formula & case & functional & remark & result \\
\hline
freestanding ($\bar{1}$11)-oriented monoclinic ZrO$_2$ (P21/c) thin film with a thickness of 5 cation layers & with 1 × (O replaced by 2 Cl) on each face per 44 Å² cell & r2SCAN+rVV10 & not checked against measurements & surface energy per unit area (mean of both faces, relative to the crystal and free HCl and H2O at 0 K) 0.6 J/m^2; total energy referenced to the monoclinic (P21/c) bulk crystal and isolated HCl and H$_2$O at T = 0 K 153.2 meV per cation; ΔE$_{rxn}$ per O exchanged for 2 Cl (clean-slab reference, HCl consumed, H$_2$O formed, negative if favored) -2.242 eV; unsigned vacuum potential jump ΔV$_{vac}$ between opposite faces 0.00 eV; ionization potential change ΔI compared with the bare slab (bulk valence band top to vacuum level, both faces averaged) 0.91 eV \\
isolated slab with 5 metal-atom layers built from bulk ferroelectric Pca21 Hf$_{0.5}$Zr$_{0.5}$O$_2$ in the (110) orientation & polar axis c, Hf and Zr in alternate planes, bare & r2SCAN on r2SCAN+rVV10 geometries & not checked against measurements & surface energy per unit area (mean of both faces) 1.8 J/m^2; energy with respect to the bulk monoclinic (P21/c) phase 897.2 meV per cation; E$_{rel}$ of the parent crystal (reference: bulk monoclinic P21/c) 55.3 meV per cation; unsigned vacuum potential jump ΔV$_{vac}$ between opposite faces 0.28 eV \\
nonpolar o-phase (Pbcn) HfO$_2$ (001) film with 6 layers of metal ions and vacuum on both sides & indexed on a 4.9 × 5.7 × 5.2 Å cell, bare & r2SCAN+rVV10 & not checked against measurements & surface energy per unit area (mean of both faces) 2.0 J/m^2; energy with respect to the bulk monoclinic (P21/c) phase 708.1 meV per cation; E$_{rel}$ of the parent crystal (reference: bulk monoclinic P21/c) 120.4 meV per cation; unsigned vacuum potential jump ΔV$_{vac}$ between opposite faces 0.00 eV \\